compound & space group & case & method & remark & result & measured \\
\hline
SrMn2Sb2 & I4/mmm & at 0.5 GPa & GGA-PBEsol & - & computed band gap 0.0 eV & - \\
Tl2Au2Se3S & Amm2 & - & HSE & doubtful & computed smallest direct gap 1.159 eV & - \\
half-Heusler ErPtBi & - & +1% biaxial strain parallel to (001) & GGA-PBEsol & doubtful & density of states within about 0.2 eV of the Fermi level 2.776 states/eV per atom; energy relative to the unstrained cell 2.375 meV/atom & - \\
trigonal Hf1 Nb2 O8 Sr1 & No. 164 & - & HSE & - & computed smallest direct gap 5.936 eV & - \\
hexagonal Ge1 La2 Ni3 & No. 187 & -1% biaxial strain parallel to (0001) & MACE-MPA-0 (machine-learned potential) & - & energy relative to the unstrained cell 1.717 meV/atom; mean in-plane stress, positive in tension -1.375 GPa & - \\
cubic Al1 Ru2 Si1 & No. 225 & - & r²SCAN+rVV10 & - & density of states within about 0.2 eV of the Fermi level 0.391 states/eV per atom; mean Fermi velocity 6.675 10⁵ m/s & - \\
tetragonal Na2 Rb2 Se1 Te1 & No. 99 & with the lattice vectors of K₂Na₂SeTe & HSE & - & computed band gap 2.9 eV & - \\
tetragonal Co1 In3 Ni2 & No. 123 & - & GGA-PBEsol & - & elastic constant C13 125.5 GPa; elastic constant C33 175.1 GPa; elastic constant C44 77.56 GPa; largest spin moment on one atom 0.577 μB; Poisson's ratio (Hill average) 0.340; longitudinal speed of sound in a polycrystal 4.634 km/s & - \\
cubic Ge1 Mg2 Se4 & No. 227 & - & PBE0 & - & computed band gap 0.9 eV & Ge1 Mg2 Se4 (orthorhombic, Pnma): band gap 2.02 eV (single crystal) \\
tetragonal Ni1 Pd2 Ti1 & No. 123 & - & DFT-LDA & doubtful: it includes the strain energy of another functional's geometry & energy of mixing from TiNi3 and TiPd3 in the Pm-3m structure 31.92 meV/atom & - \\
triclinic Nb1 S8 Sn1 W1 Zr1 & No. 2 & - & r²SCAN+D3(BJ) & - & volume 22 Å³/atom & - \\
tetragonal As3 Cs2 K2 Mg4 Sb1 & No. 107 & +1.5% biaxial strain parallel to (001) & optB88-vdW & - & volume 31 Å³/atom & - \\
orthorhombic CrC (chromium monocarbide) & No. 63 & with the lattice vectors of CrB & SCAN+rVV10 & - & density of states within about 0.2 eV of the Fermi level 0.695 states/eV per atom; mean Fermi velocity 3.257 10⁵ m/s & - \\
cubic Co1 Ga1 Hf1 Ru1 & No. 216 & - & DFT-LDA & - & computed band gap 0.0 eV & - \\
cubic Bi1 Rb3 Se4 & No. 217 & - & r²SCAN & - & formation energy -0.9 eV/atom & - \\
Cd2HgSeTe2 & Cm & - & PET-MAD-S 1.6 (machine-learned potential) & - & shear modulus (Hill average) 12.67 GPa; Young's modulus (Hill average) 34.44 GPa; Poisson's ratio (Hill average) 0.359; longitudinal speed of sound in a polycrystal 3.016 km/s; transverse speed of sound in a polycrystal 1.414 km/s; elastic Debye temperature 147.5 K & - \\
orthorhombic Ba1 Ca2 O3 & No. 71 & - & MACE-MPA-0 (machine-learned potential) & - & bulk modulus 79 GPa & - \\
monoclinic ordered Ge₀.₇₅Si₀.₂₅O₂ & No. 10 & - & PET-OMAD-S (machine-learned potential) & - & shear modulus (Hill average) 147.3 GPa; Young's modulus (Hill average) 366.3 GPa; Poisson's ratio (Hill average) 0.243; longitudinal speed of sound in a polycrystal 8.694 km/s; transverse speed of sound in a polycrystal 5.067 km/s; elastic Debye temperature 804.0 K & - \\
orthorhombic Co1 Mn1 Ni1 Pt1 & No. 47 & biaxially strained by +1.5% in the (001) plane, cell otherwise fixed & HSE & - & density of states within about 0.2 eV of the Fermi level 0.262 states/eV per atom; spin polarisation near the Fermi level -36.22 %; largest spin moment on one atom 4.262 μB; energy relative to the unstrained cell 5.732 meV/atom; mean in-plane stress, positive in tension 4.388 GPa & - \\
trigonal Hf1 Pt1 S6 Zr1 & No. 156 & - & rVV10 & - & computed band gap 0.6 eV & - \\
cubic H6 Na1 Os1 Y1 & No. 216 & under an applied pressure of 8 GPa & HISS & - & volume 9 Å³/atom & - \\
tetragonal ordered SrMg₀.₅Zn₀.₅ & No. 123 & [100]–[001] shear strain: +3.38% & PBEsol+SOC & - & computed band gap 0.0 eV & - \\
tetragonal Cr1 Ru1 Ta1 V1 & No. 99 & - & HSE & - & formation energy -0.2 eV/atom & - \\
rhombohedral Ca1 O8 S2 Sr1 & No. 148 & - & r²SCAN & - & hole mass (harmonic mean over directions) 2.826 m_e & - \\